First-principles data

Calculations on the reaction O-H* + B(OiPr)3 → O-B(OiPr)2* + iPrOH (first ligand exchange) on SiO2(101) (α-cristobalite, 4.9 single silanols/nm²) (cell area 1.63 nm²) with transition-state theory on rev-vdW-DF2//r2SCAN+rVV10 (remark: r2SCAN+rVV10 missed its lab check on barriers) yield a base-10 logarithm of the forward reaction rate constant (s⁻¹) from the adsorbed complex at 100 °C of 2.3, a base-10 logarithm of the forward reaction rate constant (s⁻¹) from the adsorbed complex at 200 °C of 4.3, a base-10 logarithm of the forward reaction rate constant (s⁻¹) from the adsorbed complex at 300 °C of 5.6 and a base-10 logarithm of the forward reaction rate constant (s⁻¹) from the adsorbed complex at 400 °C of 6.5.